First-principles data

crystal & system & method & S (300 K, doping 1e+18 cm⁻³) [μV/K] & S (300 K, doping 1e+19 cm⁻³) [μV/K] & S (300 K, doping 1e+20 cm⁻³) [μV/K] & S (300 K, doping 1e+21 cm⁻³) [μV/K] \\
\hline
O3-NaScO$_{2}$ & electrons & HSE06 + spin-orbit coupling & -611 & -414 & -222 & -75 \\